a-Ga-Zn-O (cation ratio Ga:Zn = 1:2), O atom (bonded to 1 Ga and 2 Zn; 3.55 Å from the defect) at an O vacancy holding one H (charge +1; as H on metal; the missing O was bonded to 2 Ga and 2 Zn; nearest metals Ga at 1.7 Å, Zn at 2.5 Å, Zn at 2.7 Å, Zn at 3.4 Å and Ga at 3.6 Å) | LAK on r2SCAN geometries (remark: such values missed their lab check; a learned potential made the glass; includes a lasting rearrangement of the glass) | C_Q(¹⁷O): 5.10 MHz
amorphous InGaZnO4 of low density (5.53 g/cm³), O atom (bonded to 1 In and 3 Zn; 2.54 Å from the defect) at an O vacancy (charge +2; the missing O was bonded to 1 In and 3 Zn; nearest metals Zn at 2.1 Å, In at 2.2 Å, Zn at 2.7 Å, Zn at 2.8 Å and Ga at 3.3 Å) | LAK on r2SCAN geometries (remark: such values missed their lab check; a learned potential made the glass) | C_Q(¹⁷O): -3.21 MHz
a-InGaZnO (In:Ga:Zn = 4:2:3), O atom (bonded to 4 In; 3.02 Å from the defect) at interstitial H (charge -1; as a hydroxyl; nearest metals Zn at 2.3 Å, Zn at 2.5 Å, Zn at 2.7 Å, In at 2.7 Å and In at 2.8 Å) | r2SCAN meta-GGA (remark: such values missed their lab check; a learned potential made the glass; it may ionize in a larger cell; metals trap two of the electrons, and in HSE06 such forms are almost never as stable as charge +1) | C_Q(¹⁷O): 2.08 MHz | asymmetry parameter η of the electric field gradient tensor: 0.61
a-In-Zn-O (cation ratio In:Zn = 1:1), O atom (bonded to 3 In and 1 Zn; 3.81 Å from the defect) at an O vacancy (charge +2; the missing O was bonded to 3 In and 1 Zn; nearest metals Zn at 2.1 Å, In at 2.2 Å, In at 2.5 Å, In at 2.7 Å and Zn at 3.4 Å) | HSE06 on r2SCAN geometries (remark: such values missed their lab check; a learned potential made the glass) | C_Q(¹⁷O): -2.04 MHz
amorphous In2O3, O atom (bonded to 4 In; 3.01 Å from the defect) at interstitial H (charge +1; as a hydroxyl; nearest metals In at 2.6 Å, In at 2.8 Å, In at 2.9 Å, In at 3.2 Å and In at 3.3 Å) | HSE06 on r2SCAN geometries (remark: such values missed their lab check; a learned potential made the glass) | C_Q(¹⁷O): -2.66 MHz
a-InGaZnO (In:Ga:Zn = 4:1:1), O atom (bonded to 3 In; 1.64 Å from the defect) at interstitial H (charge +1; as a hydroxyl; nearest metals Zn at 2.4 Å, In at 2.5 Å, In at 2.6 Å, In at 2.7 Å and In at 2.7 Å) | LAK on r2SCAN geometries (remark: such values missed their lab check; a learned potential made the glass; the sign means little, as η is near 1) | C_Q(¹⁷O): -1.15 MHz
a-In-Ga-O (cation ratio In:Ga = 2:1), O atom (bonded to 3 In and 1 Ga; 2.75 Å from the defect) at an O vacancy (charge +2; the missing O was bonded to 2 In and 2 Ga; nearest metals Ga at 2.2 Å, In at 2.6 Å, In at 2.7 Å, Ga at 2.7 Å and Ga at 3.4 Å) | HSE06 on r2SCAN geometries (remark: such values missed their lab check; a learned potential made the glass) | C_Q(¹⁷O): 2.49 MHz
amorphous In-Ga-Zn oxide (In:Ga:Zn = 1:2:1), O atom (bonded to 2 In, 1 Ga and 1 Zn at 1.81 to 2.34 Å), defect-free, quenched sample 2 | LAK on r2SCAN geometries (remark: such values missed their lab check; a learned potential made the glass) | C_Q(¹⁷O): -2.95 MHz
amorphous In-Ga-Zn oxide (In:Ga:Zn = 5:1:3), O atom (bonded to 4 In; to 3 In without the defect; 3.14 Å from the defect) at interstitial H (charge -1; as H on metal; nearest metals In at 1.9 Å, In at 2.1 Å, Ga at 2.2 Å, Zn at 3.0 Å and Zn at 3.1 Å) | HSE06 on r2SCAN geometries (remark: such values missed their lab check; a learned potential made the glass; usually not the lowest form at this charge) | C_Q(¹⁷O): 2.79 MHz
amorphous In-Ga oxide (In:Ga = 1:5), O atom (bonded to 3 Ga; 3.74 Å from the defect) at an O vacancy holding one H (charge +1; as H on metal; the missing O was bonded to 3 Ga; nearest metals Ga at 1.8 Å, Ga at 1.8 Å, Ga at 2.2 Å, Ga at 3.5 Å and Ga at 3.9 Å) | r2SCAN meta-GGA (remark: such values missed their lab check; a learned potential made the glass) | C_Q(¹⁷O): 4.86 MHz | asymmetry parameter η of the electric field gradient tensor: 0.08
amorphous In-Zn oxide (In:Zn = 1:3), O atom (bonded to 1 In and 3 Zn; 3.42 Å from the defect) at an O vacancy holding one H (charge +1; as H on metal; the missing O was bonded to 1 In and 3 Zn; nearest metals Zn at 2.0 Å, Zn at 2.0 Å, In at 2.4 Å, Zn at 2.4 Å and Zn at 3.2 Å) | HSE06 on r2SCAN geometries (remark: such values missed their lab check; a learned potential made the glass) | C_Q(¹⁷O): 2.19 MHz
a-In-Zn-O (cation ratio In:Zn = 1:5), O atom (bonded to 1 In and 3 Zn; 2.74 Å from the defect) at interstitial H (charge -1; as a hydroxyl; nearest metals Zn at 2.4 Å, Zn at 2.5 Å, In at 2.6 Å, Zn at 2.7 Å and In at 2.9 Å) | r2SCAN meta-GGA (remark: such values missed their lab check; a learned potential made the glass; it may ionize in a larger cell; metals trap two of the electrons, and in HSE06 such forms are almost never as stable as charge +1) | C_Q(¹⁷O): 2.33 MHz | asymmetry parameter η of the electric field gradient tensor: 0.63
a-In-Ga-O (cation ratio In:Ga = 3:1), O atom (bonded to 3 In and 1 Ga; 3.69 Å from the defect) at interstitial H (charge +1; as a hydroxyl; nearest metals Ga at 2.4 Å, In at 2.5 Å, Ga at 2.5 Å, In at 2.5 Å and In at 2.6 Å) | HSE06 on r2SCAN geometries (remark: such values missed their lab check; a learned potential made the glass; the structure isn't a minimum in HSE06) | C_Q(¹⁷O): 2.99 MHz
a-InGaZnO (In:Ga:Zn = 2:2:1), O atom (neighbours Ga at 1.82 Å (which has 4 O), Ga at 1.86 Å (4 O), In at 2.16 Å (4 O); 2.82 Å from the defect) at interstitial H (charge -1; as H on metal; nearest metals In at 1.7 Å, Ga at 2.5 Å, Ga at 2.6 Å, Zn at 3.2 Å and Ga at 3.3 Å) | LAK on r2SCAN geometries (remark: such values missed their lab check; a learned potential made the glass; usually not the lowest form at this charge; includes a lasting rearrangement of the glass) | C_Q(¹⁷O): 5.28 MHz | asymmetry parameter η of the electric field gradient tensor: 0.47
amorphous In-Zn oxide (In:Zn = 5:1), O atom (bonded to 4 In; 3.32 Å from the defect) at an O vacancy (charge +2; the missing O was bonded to 1 In and 2 Zn; nearest metals In at 2.4 Å, Zn at 2.4 Å, Zn at 2.7 Å, In at 3.6 Å and In at 3.7 Å) | r2SCAN meta-GGA (remark: such values missed their lab check; a learned potential made the glass; the sign means little, as η is near 1) | C_Q(¹⁷O): 2.26 MHz | asymmetry parameter η of the electric field gradient tensor: 0.99
a-InGaZnO (In:Ga:Zn = 1:3:2), O atom (bonded to 1 In and 3 Zn; 2.68 Å from the defect) at an O vacancy holding one H (charge +1; as H on metal; the missing O was bonded to 1 Ga and 3 Zn; nearest metals Ga at 1.7 Å, Zn at 2.1 Å, Zn at 2.1 Å, Zn at 2.3 Å and Ga at 3.0 Å) | r2SCAN meta-GGA (remark: such values missed their lab check; a learned potential made the glass; the sign means little, as η is near 1) | C_Q(¹⁷O): -2.40 MHz | asymmetry parameter η of the electric field gradient tensor: 0.93